compound & space group & case & theory & mean outward shift of the defect site's first shell of neighbours [Å] & largest shift of a host atom [Å] \\
\hline
tetragonal ScFe$_4$Si$_2$ & P4$_2$/mnm, No. 136 & $\mathrm{Fe_{Si}}$ (q = 0), 28-atom supercell & GGA-PBEsol & -0.026 & 0.072 \\